compound; case; method; remark; result
the reaction CH3CH2CH* → CH3CH2C* + H* on Mo(110); -; harmonic transition-state theory on rev-vdW-DF2; this method missed its lab check on barriers; "log10 of the forward rate coefficient in s⁻¹ at 200 °C 12.0; log10 of the forward rate coefficient in s⁻¹ at 300 °C 12.3; log10 of the forward rate coefficient in s⁻¹ at 400 °C 12.5; log10 of the backward rate constant in site⁻¹ s⁻¹ at 300 °C and unit coverages 4.9"
the reaction AlF2* → AlF* + F* on Rh(211); -; harmonic transition-state theory on RPBE//rev-vdW-DF2; -; "log10 of the forward rate coefficient in s⁻¹ at 200 °C 5.1; log10 of the forward rate coefficient in s⁻¹ at 300 °C 6.4; log10 of the forward rate coefficient in s⁻¹ at 400 °C 7.3; log10 of the backward rate constant in site⁻¹ s⁻¹ at 300 °C and unit coverages 9.1"
Al(CH3)2Cl* + TiBr4* -> Al(CH3)2BrCl* + TiBr3* on γ-TiAl(110) with Al termination; -; harmonic transition-state theory on optB88-vdW//rev-vdW-DF2; "the same calculation in rev-vdW-DF2 missed its lab check on barriers; the program warned about an electronic state; close to its periodic image, so may depend on the cell's size; only an estimate, as no saddle converged; further bonds break past the saddle"; "log10 of the forward rate constant in s⁻¹ at 200 °C, per site at unit coverages 0.7; log10 of the forward rate constant in s⁻¹ at 300 °C, per site at unit coverages 2.6; log10 of the forward rate constant in s⁻¹ at 400 °C, per site at unit coverages 4.0; log10 of the backward rate constant in site⁻¹ s⁻¹ at 300 °C and unit coverages 3.4"
elementary step CHC* + O* → C2* + OH* on Ru(10-11); -; harmonic transition-state theory on r2SCAN+rVV10//rev-vdW-DF2; the same calculation in rev-vdW-DF2 missed its lab check on barriers; "log10 of the forward rate constant in s⁻¹ at 200 °C, per site at unit coverages -3.7; log10 of the forward rate constant in s⁻¹ at 300 °C, per site at unit coverages -0.8; log10 of the forward rate constant in s⁻¹ at 400 °C, per site at unit coverages 1.3; log10 of the backward rate constant in site⁻¹ s⁻¹ at 300 °C and unit coverages 6.9"
W(C2H4)Br* dissociation to W(C2H4)* + Br* at the (110) surface of tungsten; -; harmonic transition-state theory on r2SCAN+rVV10//rev-vdW-DF2; the same calculation in rev-vdW-DF2 missed its lab check on barriers; "log10 of the forward rate coefficient in s⁻¹ at 200 °C 6.9; log10 of the forward rate coefficient in s⁻¹ at 300 °C 7.8; log10 of the forward rate coefficient in s⁻¹ at 400 °C 8.5; log10 of the backward rate constant in site⁻¹ s⁻¹ at 300 °C and unit coverages 10.4"
AlH(CH3)2Cl* → Al(CH3)2Cl* + H* on the Al-terminated Al3Ti(110) surface; -; harmonic transition-state theory on rev-vdW-DF2; "this method missed its lab check on barriers; no saddle was found on the path"; "log10 of the forward rate coefficient in s⁻¹ at 200 °C 12.0; log10 of the forward rate coefficient in s⁻¹ at 300 °C 12.4; log10 of the forward rate coefficient in s⁻¹ at 400 °C 12.7"
the reaction Ir(CH2CHCH2)2* → Ir(CH2CHCH2)(CH2CHCH)* + H* on Ir(211); -; harmonic transition-state theory on RPBE//rev-vdW-DF2; -; "log10 of the forward rate coefficient in s⁻¹ at 200 °C 8.9; log10 of the forward rate coefficient in s⁻¹ at 300 °C 9.7; log10 of the forward rate coefficient in s⁻¹ at 400 °C 10.2; log10 of the backward rate constant in site⁻¹ s⁻¹ at 300 °C and unit coverages 6.3"
reaction Ti(N(CH3)2)Cl* → Ti(N(CH3)2)* + Cl* on Si-terminated C49-TiSi2(021) (axes a < c < b); -; harmonic transition-state theory on rev-vdW-DF2; this method missed its lab check on barriers; "log10 of the forward rate coefficient in s⁻¹ at 200 °C 5.2; log10 of the forward rate coefficient in s⁻¹ at 300 °C 6.7; log10 of the forward rate coefficient in s⁻¹ at 400 °C 7.7; log10 of the backward rate constant in site⁻¹ s⁻¹ at 300 °C and unit coverages 7.4"
formation of MoO(NH2)Cl2* and HCl* from MoO(HCl)(NH2)Cl2* on the Mo/N-terminated (001) facet of β-phase Mo2N; -; harmonic transition-state theory on optB88-vdW//rev-vdW-DF2; "the same calculation in rev-vdW-DF2 missed its lab check on barriers; the saddle is mainly another motion than the bond's breaking"; "log10 of the forward rate coefficient in s⁻¹ at 200 °C 6.8; log10 of the forward rate coefficient in s⁻¹ at 300 °C 8.1; log10 of the forward rate coefficient in s⁻¹ at 400 °C 9.1; log10 of the backward rate constant in site⁻¹ s⁻¹ at 300 °C and unit coverages 7.0"
the reaction SiN* → N* + Si* on Si-terminated NbSi2(10-12); -; harmonic transition-state theory on rev-vdW-DF2; this method missed its lab check on barriers; "log10 of the forward rate coefficient in s⁻¹ at 200 °C 1.3; log10 of the forward rate coefficient in s⁻¹ at 300 °C 3.3; log10 of the forward rate coefficient in s⁻¹ at 400 °C 4.7"
reaction Cu(CH3CH(CH2)CH3)* + H* → Cu* + CH3CH(CH3)CH3* on Al-terminated θ-CuAl2(001); -; harmonic transition-state theory on optB88-vdW//rev-vdW-DF2; "the same calculation in rev-vdW-DF2 missed its lab check on barriers; a lower minimum lies just before the saddle"; "log10 of the forward rate constant in s⁻¹ at 200 °C, per site at unit coverages 4.1; log10 of the forward rate constant in s⁻¹ at 300 °C, per site at unit coverages 5.6; log10 of the forward rate constant in s⁻¹ at 400 °C, per site at unit coverages 6.7"
elementary step CH3NC(CH3)NCH2O* + O* → CH3NC(CH3)NCHO* + OH* on Cu(111); -; harmonic transition-state theory on RPBE//rev-vdW-DF2; -; "log10 of the forward rate constant in s⁻¹ at 200 °C, per site at unit coverages 5.2; log10 of the forward rate constant in s⁻¹ at 300 °C, per site at unit coverages 6.5; log10 of the forward rate constant in s⁻¹ at 400 °C, per site at unit coverages 7.5; log10 of the backward rate constant in site⁻¹ s⁻¹ at 300 °C and unit coverages -3.6"
the reaction CH2C* → CH2* + C* on Si-terminated ZrSi2(021) (axes c < a < b); -; harmonic transition-state theory on RPBE//rev-vdW-DF2; -; "log10 of the forward rate coefficient in s⁻¹ at 200 °C -1.6; log10 of the forward rate coefficient in s⁻¹ at 300 °C 0.9; log10 of the forward rate coefficient in s⁻¹ at 400 °C 2.7; log10 of the backward rate constant in site⁻¹ s⁻¹ at 300 °C and unit coverages -2.7"
Ti(NH)Cl4* dissociation into TiCl4* and NH* on the N/Ti-terminated TiN(100) surface; -; harmonic transition-state theory on r2SCAN+rVV10//rev-vdW-DF2; "the same calculation in rev-vdW-DF2 missed its lab check on barriers; the barrier may be too low, as DFT didn't follow the whole path"; "log10 of the forward rate coefficient in s⁻¹ at 200 °C -10.0; log10 of the forward rate coefficient in s⁻¹ at 300 °C -6.0; log10 of the forward rate coefficient in s⁻¹ at 400 °C -3.2; log10 of the backward rate constant in site⁻¹ s⁻¹ at 300 °C and unit coverages -3.3"
reaction cyclo[CCCHCHCHCH]* → CCHCHCHCHC* on Si-terminated TiSi(210) (axes b < c < a); -; harmonic transition-state theory on rev-vdW-DF2; this method missed its lab check on barriers; "log10 of the forward rate coefficient in s⁻¹ at 200 °C 2.7; log10 of the forward rate coefficient in s⁻¹ at 300 °C 4.5; log10 of the forward rate coefficient in s⁻¹ at 400 °C 5.7; log10 k_b(300 °C) in s⁻¹, backward reaction 4.2"
reaction MoH2Cp2* → MoH2(Cp)* + (Cp)* on Si-terminated hexagonal MoSi2(10-11); -; harmonic transition-state theory on RPBE//rev-vdW-DF2; DFT didn't follow the whole path; "log10 of the forward rate coefficient in s⁻¹ at 200 °C 2.3; log10 of the forward rate coefficient in s⁻¹ at 300 °C 4.3; log10 of the forward rate coefficient in s⁻¹ at 400 °C 5.7; log10 of the backward rate constant in site⁻¹ s⁻¹ at 300 °C and unit coverages -8.0; log10 of the reaction probability per gas-surface collision at 300 °C -13.5"
reaction AlH3(N(CH3)3)* → AlH3* + N(CH3)3* on Al-terminated RuAl(100) precovered with 1.9 tmm per nm²; 1.07 nm² cell, tmm: trimethylenemethane; harmonic transition-state theory on RPBE//rev-vdW-DF2; "no saddle was found on the path; may be too fast, as any rise to the separated fragments isn't counted"; "log10 of the forward rate coefficient in s⁻¹ at 200 °C 8.7; log10 of the forward rate coefficient in s⁻¹ at 300 °C 9.8; log10 of the forward rate coefficient in s⁻¹ at 400 °C 10.6; log10 of the reactive sticking coefficient at 300 °C, neglecting site blocking by the layer -0.2"
surface reaction cyclo[CH(SiCl)CHCHCHCH]* → cyclo[CH(Si)CHCHCHCH]* + Cl* on a CsCl-type RuSi(110) surface terminated by both Ru and Si; -; harmonic transition-state theory on optB88-vdW//rev-vdW-DF2; the same calculation in rev-vdW-DF2 missed its lab check on barriers; "log10 of the forward rate coefficient in s⁻¹ at 200 °C 2.5; log10 of the forward rate coefficient in s⁻¹ at 300 °C 4.2; log10 of the forward rate coefficient in s⁻¹ at 400 °C 5.5; log10 of the backward rate constant in site⁻¹ s⁻¹ at 300 °C and unit coverages 11.7"